{"compound": "monoclinic Hg4ZnMgSe4Te2", "space_group": "Cm, #8", "method": "r²SCAN", "remark": "doubtful: the gap is so narrow that the bands may be inverted", "directional harmonic mean hole mass ⟨1/m_h*⟩⁻¹ [m_0]": 0.095}
{"compound": "rhombohedral ordered Sc0.5In0.5N", "space_group": "R3m, #160", "method": "TASK", "directional harmonic mean hole mass ⟨1/m_h*⟩⁻¹ [m_0]": 0.937}
{"compound": "orthorhombic HfKF5", "space_group": "Immm, #71", "method": "LDA", "remark": "doubtful", "directional harmonic mean hole mass ⟨1/m_h*⟩⁻¹ [m_0]": 8.617}
{"compound": "Sc4S4TeSe", "space_group": "Imm2", "method": "GGA-PBEsol", "directional harmonic mean hole mass ⟨1/m_h*⟩⁻¹ [m_0]": 1.439}
{"compound": "trigonal Hg2MgSTe2", "space_group": "P3m1, #156", "method": "rMGGAC", "directional harmonic mean hole mass ⟨1/m_h*⟩⁻¹ [m_0]": 0.249}
{"compound": "trigonal Al2InSc3N6", "space_group": "P3m1, #156", "method": "r2SCAN+SOC", "directional harmonic mean hole mass ⟨1/m_h*⟩⁻¹ [m_0]": 0.557}
{"compound": "rhombohedral Cu3KCs2As2", "space_group": "R-3m, #166", "method": "HSE06", "directional harmonic mean hole mass ⟨1/m_h*⟩⁻¹ [m_0]": 1.060}
{"compound": "monoclinic AlNaTe2", "space_group": "C2, #5", "method": "r²SCAN", "directional harmonic mean hole mass ⟨1/m_h*⟩⁻¹ [m_0]": 1.198}
{"compound": "LiCuInAlTe2S2", "space_group": "P1", "method": "vdW-DF2", "directional harmonic mean hole mass ⟨1/m_h*⟩⁻¹ [m_0]": 0.395, "mixing enthalpy with respect to I-4 LiCuInAlTe4 and I-4 LiCuInAlS4 [meV per atom]": 29.50}
{"compound": "trigonal Hf2KN3", "space_group": "P-3m1, #164", "method": "TASK", "directional harmonic mean hole mass ⟨1/m_h*⟩⁻¹ [m_0]": 0.483}
{"compound": "tetragonal SnCeO4", "space_group": "P4/mmm, #123", "system": "superlattice period 1 + 1", "method": "GGA-PBEsol", "remark": "doubtful", "directional harmonic mean hole mass ⟨1/m_h*⟩⁻¹ [m_0]": 1.377}
{"compound": "trigonal K2CsI3", "space_group": "P-3m1, #164", "method": "r²SCAN", "directional harmonic mean hole mass ⟨1/m_h*⟩⁻¹ [m_0]": 1.350}
{"compound": "orthorhombic Al2Ga2P3Sb", "space_group": "Cmm2, #35", "method": "HISS", "directional harmonic mean hole mass ⟨1/m_h*⟩⁻¹ [m_0]": 0.253, "Hill shear modulus [GPa]": 51.62, "isotropic Young's modulus in the Voigt–Reuss–Hill (VRH) scheme [GPa]": 128.6, "maximum zone-centre vibrational frequency of the computational cell [1/cm]": 427.0, "polycrystalline Poisson's ratio ν (Hill average)": 0.245, "empirically estimated Vickers hardness [GPa]": 7.795}
{"compound": "rhombohedral ordered ZnSe0.8Te0.2", "space_group": "R3m, #160", "method": "GGA-PBEsol", "directional harmonic mean hole mass ⟨1/m_h*⟩⁻¹ [m_0]": 0.242}
{"compound": "K3RbMgAs2", "space_group": "R3m", "method": "MN15-L", "directional harmonic mean hole mass ⟨1/m_h*⟩⁻¹ [m_0]": 1.967}
{"compound": "monoclinic ZnCsSbBr4Cl2", "space_group": "C2, #5", "method": "SCAN+rVV10", "directional harmonic mean hole mass ⟨1/m_h*⟩⁻¹ [m_0]": 4.447, "mixing enthalpy with respect to P312 CsZnSbCl6 and P312 CsZnSbBr6 [meV per atom]": -2.999}
{"compound": "trigonal NaKPH", "space_group": "P3m1, #156", "method": "r²SCAN", "directional harmonic mean hole mass ⟨1/m_h*⟩⁻¹ [m_0]": 1.081}
{"compound": "NaGaSeTe", "space_group": "I212121", "method": "GGA-PBEsol", "directional harmonic mean hole mass ⟨1/m_h*⟩⁻¹ [m_0]": 0.389, "Hill shear modulus [GPa]": 6.31, "isotropic Young's modulus in the Voigt–Reuss–Hill (VRH) scheme [GPa]": 17.39, "polycrystalline Poisson's ratio ν (Hill average)": 0.379, "v_L (polycrystal) [km s⁻¹]": 2.754}
{"compound": "monoclinic Sn2SrBaS4", "space_group": "P2/m, #10", "method": "r²SCAN", "directional harmonic mean hole mass ⟨1/m_h*⟩⁻¹ [m_0]": 0.511}
{"compound": "triclinic Al2Ga2Ca2Se3S5", "space_group": "P1, #1", "method": "GGA-PBEsol", "directional harmonic mean hole mass ⟨1/m_h*⟩⁻¹ [m_0]": 1.178, "Hill shear modulus [GPa]": 15.97, "isotropic Young's modulus in the Voigt–Reuss–Hill (VRH) scheme [GPa]": 42.96, "maximum zone-centre vibrational frequency of the computational cell [1/cm]": 454.2, "polycrystalline Poisson's ratio ν (Hill average)": 0.345, "v_L (polycrystal) [km s⁻¹]": 4.455}
{"compound": "tetragonal Ba2HFCl2", "space_group": "P-4m2, #115", "method": "AM05", "remark": "doubtful", "directional harmonic mean hole mass ⟨1/m_h*⟩⁻¹ [m_0]": 3.475}
{"compound": "Mg3Hf3Ir3In2Ga", "space_group": "Imm2", "method": "LDA", "remark": "doubtful", "directional harmonic mean hole mass ⟨1/m_h*⟩⁻¹ [m_0]": 0.572}
{"compound": "C2ZnN2S2", "space_group": "P21/c", "method": "r2SCAN+D3(BJ)", "remark": "doubtful", "directional harmonic mean hole mass ⟨1/m_h*⟩⁻¹ [m_0]": 3.323}
{"compound": "tetragonal YBaSe2F", "space_group": "P4/mmm, #123", "method": "r²SCAN", "directional harmonic mean hole mass ⟨1/m_h*⟩⁻¹ [m_0]": 0.474}